HfNBr on In2Se3-oct | HSE06 with r²SCAN's spin-orbit shift | calculated bandgap of In<sub>2</sub>Se<sub>3</sub>-oct: 1.50 eV | calculated bandgap of HfNBr: 2.97 eV
MgI2 on SnS2 | HSE06 with r²SCAN's spin-orbit shift | calculated bandgap of SnS<sub>2</sub>: 2.46 eV | calculated bandgap of MgI<sub>2</sub>: 4.25 eV
Ru(10-10) [P6<sub>3</sub>/mmc]/BaNbO<sub>3</sub>(100) [Pm-3m] | r²SCAN+rVV10 | ideal work of separation (W<sub>sep</sub>): 3.03 J m-2 | smallest cross-interface atomic separation: 2.13 Å | Φ(Ru) − Φ(BaNbO<sub>3</sub>): 2.31 eV
NbN(10-10) [P-6m2] on MgB<sub>7</sub>(010) [Imma] | r²SCAN+rVV10 with HSE06 band edges (remark: this method failed a lab check: a barrier's change between two metals on one substrate) | E<sub>c</sub> − E<sub>F</sub> at the interface: 0.683 eV | E<sub>F</sub> − E<sub>v</sub> at the interface: 1.47 eV
C(0001) [P6<sub>3</sub>/mmc] on BeSe(100) [F-43m], lattice match 3 | r²SCAN+rVV10 with HSE06 band edges (remark: this method failed a lab check: a barrier's change between two metals on one substrate) | E<sub>c</sub> − E<sub>F</sub> at the interface: 2.04 eV | E<sub>F</sub> − E<sub>v</sub> at the interface: 1.29 eV
I41/amd TiO2(101) on Fm-3m CaF2(111) | r²SCAN+rVV10 | ideal work of separation (W<sub>sep</sub>): 0.656 J m-2 | smallest cross-interface atomic separation: 2.07 Å | interfacial dipole energy: 1.33 eV
ordered Sn<sub>0.75</sub>Ge<sub>0.25</sub> (P-4m2) | r²SCAN | ΔE<sub>f</sub>: 0.0 eV atom⁻¹
SiGe(100)–La interface | r²SCAN | γ<sub>int</sub>: -2.47 J m-2
TbNiSb(100) [F-43m] deposited on Ge(100) [Fd-3m] | r²SCAN+rVV10 with HSE06 band edges (remark: 4f levels left out) | hole barrier from TbNiSb into Ge: -0.178 eV | electron barrier from Ge into TbNiSb: -0.401 eV
interface between TaSi<sub>3</sub> and a-Al<sub>2</sub>O<sub>3</sub> | r²SCAN (remark: a learned potential made the glass; this method failed a lab check: effective work function on HfO₂) | EWF: 4.15 eV
RbLaO<sub>2</sub>(0001) [R-3m]/AgCl(100) [Fm-3m], lattice match 4 | r²SCAN+rVV10 | ideal work of separation (W<sub>sep</sub>): 0.392 J m-2 | smallest cross-interface atomic separation: 3.31 Å | interfacial dipole energy: -2.33 eV
PdCoO<sub>2</sub>(01-15) [R-3m]/HfN(100) [Fm-3m] | r²SCAN+rVV10 | ideal work of separation (W<sub>sep</sub>): 3.24 J m-2 | smallest cross-interface atomic separation: 2.03 Å | Φ(PdCoO<sub>2</sub>) − Φ(HfN): 3.53 eV
ZnSe(110)–CoAl interface | r²SCAN with HSE06 band edges (remark: this method failed a lab check: a barrier's change between two contacts on one III–V crystal; this method failed a lab check: a barrier's change between two nitrides or other such compounds on Si or Ge) | E<sub>c</sub> − E<sub>F</sub> at the interface: 1.09 eV | E<sub>F</sub> − E<sub>v</sub> at the interface: 1.20 eV
IrGe<sub>4</sub>(10-11) [P3<sub>1</sub>21]/ThN(111) [Fm-3m] | r²SCAN+rVV10 | ideal work of separation (W<sub>sep</sub>): 3.25 J m-2 | smallest cross-interface atomic separation: 2.88 Å | Φ(IrGe<sub>4</sub>) − Φ(ThN): 0.877 eV
Ti(0001) [P6<sub>3</sub>/mmc]/LaRu<sub>2</sub>(111) [Fd-3m] | r²SCAN+rVV10 | ideal work of separation (W<sub>sep</sub>): 3.25 J m-2 | smallest cross-interface atomic separation: 2.26 Å | Φ(Ti) − Φ(LaRu<sub>2</sub>): 1.75 eV
GaAs<sub>0.875</sub>Sb<sub>0.125</sub>/In<sub>0.125</sub>Al<sub>0.125</sub>Ga<sub>0.75</sub>As heterojunction grown on GaAs(001) | HSE06 + SOC | electron barrier from GaAs<sub>0.875</sub>Sb<sub>0.125</sub> into In<sub>0.125</sub>Al<sub>0.125</sub>Ga<sub>0.75</sub>As: 0.00426 eV | hole barrier from GaAs<sub>0.875</sub>Sb<sub>0.125</sub> into In<sub>0.125</sub>Al<sub>0.125</sub>Ga<sub>0.75</sub>As: 0.219 eV | calculated bandgap of GaAs<sub>0.875</sub>Sb<sub>0.125</sub>: 1.06 eV | calculated bandgap of In<sub>0.125</sub>Al<sub>0.125</sub>Ga<sub>0.75</sub>As: 1.28 eV
Pnnm FeAs2(010) on P42/nmc ZrO2(100) | r²SCAN+rVV10 | ideal work of separation (W<sub>sep</sub>): 0.430 J m-2 | smallest cross-interface atomic separation: 1.82 Å | interfacial dipole energy: 2.06 eV
Fm-3m ThN(100) on Pnma BaCu2S2(100) | r²SCAN+rVV10 | smallest cross-interface atomic separation: 1.93 Å | interfacial dipole energy: -1.40 eV
Heusler AlHfCu<sub>2</sub>, (221) surface plane | r²SCAN | surface formation energy: 2.0 J m-2
YSF(0001) [P6<sub>3</sub>/mmc] deposited on WS<sub>2</sub>(0001) [P6<sub>3</sub>/mmc] | r²SCAN+rVV10 with HSE06 band edges | hole barrier from YSF into WS<sub>2</sub>: -0.913 eV | electron barrier from WS<sub>2</sub> into YSF: 1.12 eV
WSi<sub>2</sub>(101) [I4/mmm]/B<sub>4</sub>C(010) [Cm] | r²SCAN+rVV10 | smallest cross-interface atomic separation: 1.87 Å
R-3m RbLaO2(10-14) on F-43m CdTe(110) | r²SCAN+rVV10 | ideal work of separation (W<sub>sep</sub>): 0.410 J m-2 | smallest cross-interface atomic separation: 2.13 Å | interfacial dipole energy: -1.64 eV
Ba(110)/Sr-terminated SrZrO<sub>3</sub>(101) (orthorhombic perovskite structure) interface | r²SCAN+rVV10 | interfacial distance: 2.62 Å
monolayer SnSe<sub>2</sub> stacked on monolayer WTe<sub>2</sub> | HSE06 with r²SCAN's spin-orbit shift (remark: unreliable, as it has next to no gap) | calculated bandgap of WTe<sub>2</sub>: 1.14 eV | calculated bandgap of SnSe<sub>2</sub>: 1.45 eV